formula & method & remark & result \\
\hline
amorphous SiN (2.738 g/cc) & r²SCAN+rVV10 & a learned potential made the glass & Young's modulus E 212 GPa; average CN 3.50; average distance between bonded atoms 1.850 Å; energy of formation from the elements -0.839 eV per atom; hydrostatic pressure P -5.8 GPa \\
amorphous BN:H (42 at.% B, 37 at.% N and 21 at.% H, 2.910 g/cc) & r²SCAN+rVV10 & a learned potential made the glass & Young's modulus E 488 GPa; average CN 3.82; average distance between bonded atoms 1.538 Å; energy of formation from the elements -0.613 eV per atom; hydrostatic pressure P 23 GPa \\
amorphous C50Si30H14B6 at 2.181 g/cm³ & r²SCAN+rVV10 & a learned potential made the glass & Young's modulus E 169 GPa; average distance between bonded atoms 1.831 Å; energy of formation from the elements 0.274 eV per atom; hydrostatic pressure P -4.7 GPa \\
amorphous Si:H (61 at.% Si and 39 at.% H, 1.819 g/cc) & r²SCAN+rVV10 & a learned potential made the glass & Young's modulus E 52.8 GPa; average CN 4.00; average distance between bonded atoms 2.350 Å; energy of formation from the elements 0.178 eV per atom; hydrostatic pressure P 0.47 GPa \\
amorphous SiC0.123N0.632 (2.334 g/cc) & r²SCAN+rVV10 & a learned potential made the glass & Young's modulus E 147 GPa; average distance between bonded atoms 1.934 Å; energy of formation from the elements -0.486 eV per atom; hydrostatic pressure P -6.4 GPa \\
amorphous SiC:H (73 at.% Si, 20 at.% C and 7 at.% H, 2.381 g/cc) & r²SCAN+rVV10 & a learned potential made the glass & Young's modulus E 138 GPa; average distance between bonded atoms 2.173 Å; energy of formation from the elements 0.245 eV per atom; hydrostatic pressure P -2.6 GPa \\
amorphous SiCN:H (27 at.% Si, 33 at.% C, 12 at.% N and 28 at.% H, 2.450 g/cc) & r²SCAN+rVV10 & a learned potential made the glass & Young's modulus E 192 GPa; average CN 3.72; average distance between bonded atoms 1.802 Å; energy of formation from the elements -0.122 eV per atom; hydrostatic pressure P 1.3 GPa \\
amorphous BC:H (10 at.% B, 58 at.% C and 32 at.% H, 2.536 g/cc) & r²SCAN+rVV10 & a learned potential made the glass & Young's modulus E 397 GPa; average CN 3.81; average distance between bonded atoms 1.532 Å; energy of formation from the elements 0.330 eV per atom; hydrostatic pressure P 23 GPa \\